With HSE06 hybrid DFT, we obtain for cubic CoPdAs (No. 216) (remark: doubtful: it includes the strain energy of another functional's geometry) a formation enthalpy of -0.01 eV/atom.
With HSE06 hybrid DFT, we obtain for TiGaH6 (R-3m) an average volume per atom of 6.4 Å³ per atom.
With SevenNet-0 (machine-learned potential), we obtain for HfMgTi2As2 (I4mm) a compression modulus of 124 GPa.
With DFT (PBEsol), we obtain for trigonal Ni₂RhAl₃ (No. 156) a formation enthalpy of -0.32 eV/atom.
With rSCAN, we obtain for cubic MgRuIrSn (No. 216) a formation enthalpy of -0.36 eV/atom.
With TPSS, we obtain for tetragonal Sr₂ZnH₆ (No. 139) (remark: doubtful: it includes the strain energy of another functional's geometry) a formation enthalpy of -0.41 eV/atom.
Calculations on Sc3TiSn2N2 (P3m1) with r2SCAN meta-GGA yield a formation enthalpy of -1.35 eV/atom.
Calculations on Ru4NiSi5 (C2/m) with N12 yield a formation enthalpy of -0.70 eV/atom.